{"compound": "an extra O atom in amorphous NbN", "system": "in one cell, at the highest saddle of the easiest endless path, with nearby atoms Nb 2.09, Nb 2.13, Nb 2.21, Nb 2.29, Nb 2.36 Å away", "method": "r2SCAN", "remark": "a learned potential made the glass", "net Bader charge of the oxygen atom [e]": -1.34, "approximate partial atomic volume of oxygen [Å^3]": 9.3, "maximum host-atom displacement (N atom) [Å]": 2.16}
{"compound": "Ta", "space_group": "Im-3m, cubic", "system": "random substitution of tantalum by niobium, 25.0 for every 100 atomic sites of the perfect crystal", "method": "PBEsol", "root mean square deviation (RMSD) of atomic positions from the lattice sites [Å]": 0.02, "greatest principal strain in any simulation cell with respect to the perfect crystal of equal volume, uncertain by ≤2 points [%]": 0.3}